Calculated properties

We ran r2SCAN+rVV10 with HSE06 band edges on the 2D heterostructure ZrSeS/WSSe and found that its electron barrier from the lower sheet into the upper is -1.51 eV.
We ran r2SCAN with HSE06 band edges on a Pt3Al/amorphous ZrO2 gate stack (remark: a learned potential made the glass; doubtful) and found that its hole barrier is 3.16 eV.
When single-layer SnSe supported on RuO2 (110) is calculated with r2SCAN+rVV10 with HSE06 band edges (remark: the sheet didn't stay whole; this method failed a lab check: a barrier's change between two contacts, against spectra), the electron barrier is 1.17 eV and the hole barrier is 0.374 eV.
We ran r2SCAN meta-GGA on TaRu4Al3 (#229) and found that its calculated band gap is 0.0 eV.
When Hg0.3125Zn0.6875Te/MgS0.5625Se0.4375 on Zn0.25Cd0.75Se(001) is calculated with HSE06+SOC, the electron barrier from the first layer into the second is 0.555 eV, the hole barrier from the first layer into the second is 2.04 eV, the calculated first layer's gap is 1.11 eV and the calculated second layer's gap is 3.70 eV.
We ran r2SCAN+rVV10 on ε-GaSe (0001)/MgAl2Se4 (0001) and found that its work of separation is 0.241 J/m², its shortest distance across is 3.92 Å and its interface dipole is 0.0351 eV.
When Bi (01-12) on top of AlN (11-20), lattice match 2 is calculated with r2SCAN+rVV10 with HSE06 band edges (remark: this method failed a lab check: a barrier's change between two metals on one substrate), the electron barrier is 2.96 eV and the hole barrier is 2.68 eV.
We ran r2SCAN meta-GGA on YIrZn (P-62m) and found that its volume is 19 Å³/atom.
When CaI2 (0001)/rhombohedral InSe (0001) is calculated with r2SCAN+rVV10, the work of separation is 0.155 J/m², the shortest distance across is 3.81 Å and the interface dipole is -0.162 eV.
When P63/mmc Ti(10-10) on P2/c MgWO4(010) is calculated with r2SCAN+rVV10, the shortest distance across is 1.97 Å and the interface dipole is 0.477 eV.
We ran HSE06 with r2SCAN's spin-orbit shift on the 2D heterostructure PtTe2/PdS2 and found that its calculated lower sheet's gap is 2.21 eV and its calculated upper sheet's gap is 0.646 eV.
When an IrSi3/amorphous Al2O3 gate stack is calculated with r2SCAN meta-GGA (remark: a learned potential made the glass; this method failed a lab check: effective work function on HfO₂), the effective work function is 4.13 eV.
When Lu4Nb5Mo3Ga6C6 (#8) is calculated with DFT (PBEsol), the magnetic moment is 0.0 μB/atom.
We ran r2SCAN meta-GGA on LaRuSi (#129) and found that its bulk modulus is 70 GPa.
When AlF3 (01-12)/SnO2 (100) is calculated with r2SCAN+rVV10, the work of separation is 1.35 J/m², the shortest distance across is 1.95 Å and the interface dipole is 2.04 eV.
We ran r2SCAN meta-GGA on Na5Mg6Zn4Al5S20 (#8) and found that its strain at the best simple match to InP(001) is 9.9 %.
When BaO (100)/CsO (011) is calculated with r2SCAN+rVV10, the work of separation is 0.307 J/m², the shortest distance across is 3.14 Å and the interface dipole is 0.565 eV.
When In (110)/Ca3Ti2O7 (100) is calculated with r2SCAN+rVV10, the shortest distance across is 2.30 Å and the interface dipole is 2.14 eV.
When SrSe (100)/InGaSb2 (100) [zincblende (110)], lattice match 2 is calculated with r2SCAN+rVV10, the work of separation is 0.452 J/m², the shortest distance across is 2.82 Å and the interface dipole is -1.05 eV.
We ran r2SCAN+rVV10 on BaCdAsF (P4/nmm) and found that its magnetic moment is 0.0 μB/atom.
We ran HSE06+SOC on the In0.9375Ga0.0625As/AlAs0.125Sb0.875 interface, coherently strained to (001)-oriented GaSb and found that its electron barrier from the first layer into the second is 1.38 eV, its hole barrier from the first layer into the second is -0.112 eV, its calculated first layer's gap is 0.241 eV and its calculated second layer's gap is 1.51 eV.
We ran r2SCAN with HSE06 band edges on a HfNi/amorphous HfO2 gate stack (remark: a learned potential made the glass; doubtful) and found that its hole barrier is 4.38 eV.
When NaBr (100) on top of BaZnOS (010) is calculated with r2SCAN+rVV10 with HSE06 band edges, the valence offset (film less substrate) is -1.30 eV and the conduction offset (film less substrate) is 0.660 eV.
We ran r2SCAN+rVV10 with HSE06 band edges on Bi2O2Se (101) on top of SbI3 (0001) and found that its valence offset (film less substrate) is 1.55 eV and its conduction offset (film less substrate) is 0.310 eV.
We ran r2SCAN+rVV10 on the 2D heterostructure PtSTe/MoSTe and found that its binding energy is 16.2 meV/Å², its spacing is 3.90 Å and its interface dipole is 0.120 eV.
We ran r2SCAN+rVV10 on HfRu (100)/LiH (100) (remark: this method failed a lab check: work of separation) and found that its work of separation is 2.06 J/m².
We ran r2SCAN+rVV10 on KNdTe2 (10-14)/KErTe2 (10-14) and found that its work of separation is 0.809 J/m², its shortest distance across is 3.10 Å and its interface dipole is -0.116 eV.
When eta-Ti3N2 (R-3m) is calculated with rev-vdW-DF2, the magnetic moment is 0.0 μB/atom.
We ran r2SCAN+rVV10 on F-43m CdS(100) on P63/mmc MoTe2(0001) and found that its work of separation is 0.328 J/m², its shortest distance across is 3.12 Å and its interface dipole is 0.454 eV.
We ran r2SCAN+rVV10 on Pnma PdSi(011) on Fm-3m NaI(100) and found that its shortest distance across is 2.84 Å and its interface dipole is 1.06 eV.
We ran r2SCAN+rVV10 with HSE06 band edges on Cu (111) bonded to SnO2-terminated BaSnO3 (001) and found that its electron barrier is 0.0772 eV.
We ran r2SCAN+rVV10 on P63/mmc Ru(10-11) on P-6m2 WC(11-20), fit 4 and found that its work of separation is 6.12 J/m², its shortest distance across is 1.96 Å and its contact potential is 0.199 eV.